At the r2SCAN + spin-orbit coupling level, K2SrCdSb2 in Pmc21 (remark: The undoped crystal's own electrons and holes change the coefficient by 10 μV/K or more up to 10¹⁸ per cm³ at 600 K and up to 10¹⁹ at 900 K, and the second set's often at heavier doping and lower temperature too. Those values hang on the gap, and on giving electrons and holes the same relaxation time. r2SCAN usually makes a gap too narrow. HSE06 gives these bands a gap of 0.73 eV) shows a undoped carriers of each sign (300 K) of 5.4e+13 per cm³, a undoped carriers of each sign (600 K) of 5.3e+16 per cm³ and a undoped carriers of each sign (900 K) of 7.6e+17 per cm³.
At the r2SCAN + spin-orbit coupling level, AuAsO3 in No. 12 (remark: The undoped crystal's own electrons and holes change the coefficient by 10 μV/K or more up to 10²⁰ per cm³ at 300 K, up to 10²⁰ at 600 K and up to 10²¹ at 900 K, and the second set's often at heavier doping and lower temperature too. Those values, of which some even have their sign reversed, hang on the overlap, and on giving electrons and holes the same relaxation time. r2SCAN can close a real gap. HSE06 gives these bands a gap of 0.30 eV) shows a undoped carriers of each sign (300 K) of 3.3e+19 per cm³, a undoped carriers of each sign (600 K) of 9.1e+19 per cm³ and a undoped carriers of each sign (900 K) of 1.6e+20 per cm³.
At the r2SCAN + spin-orbit coupling level, WMoSe4 in No. 187 (remark: The undoped crystal's own electrons and holes change the coefficient by 10 μV/K or more up to 10¹⁸ per cm³ at 900 K, and the second set's often at heavier doping and lower temperature too. Those values hang on the gap, and on giving electrons and holes the same relaxation time. r2SCAN usually makes a gap too narrow. HSE06 gives these bands a gap of 1.30 eV) shows a undoped carriers of each sign (600 K) of 9.2e+15 per cm³ and a undoped carriers of each sign (900 K) of 4.7e+17 per cm³.
According to r2SCAN + spin-orbit coupling, AuO in No. 15 (remark: The undoped crystal's own electrons and holes change the coefficient by 10 μV/K or more up to 10²⁰ per cm³ at 300 K, up to 10²¹ at 600 K and up to 10²¹ at 900 K, and the second set's often at heavier doping and lower temperature too. Those values, of which some even have their sign reversed, hang on the overlap, and on giving electrons and holes the same relaxation time. r2SCAN can close a real gap. HSE06 gives these bands a gap of 0.08 eV) has a undoped carriers of each sign (300 K) of 4.4e+20 per cm³, a undoped carriers of each sign (600 K) of 5.8e+20 per cm³ and a undoped carriers of each sign (900 K) of 7.6e+20 per cm³.
According to r2SCAN + spin-orbit coupling, Ge7Si25 in No. 1 (remark: The undoped crystal's own electrons and holes change the coefficient by 10 μV/K or more up to 10¹⁹ per cm³ at 900 K, and the second set's often at heavier doping and lower temperature too. Those values hang on the gap, and on giving electrons and holes the same relaxation time. r2SCAN usually makes a gap too narrow. HSE06 gives these bands a gap of 1.04 eV) has a undoped carriers of each sign (600 K) of 6.8e+16 per cm³ and a undoped carriers of each sign (900 K) of 1.4e+18 per cm³.
At the r2SCAN + spin-orbit coupling level, Sr4SbPO in No. 107 shows a undoped carriers of each sign (900 K) of 9.6e+15 per cm³.
According to r2SCAN + spin-orbit coupling, Sn2Ta2O7 in Fd-3m (remark: The undoped crystal's own electrons and holes change the coefficient by 10 μV/K or more up to 10¹⁸ per cm³ at 900 K, and the second set's often at heavier doping and lower temperature too. Those values hang on the gap, and on giving electrons and holes the same relaxation time. r2SCAN usually makes a gap too narrow. HSE06 gives these bands a gap of 2.27 eV; The holes are so heavy that they may hop rather than move in bands, which the calculation assumes) has a undoped carriers of each sign (900 K) of 9.5e+16 per cm³.
According to r2SCAN + spin-orbit coupling, MgZnSnSe4 in No. 82 has a undoped carriers of each sign (900 K) of 2e+15 per cm³.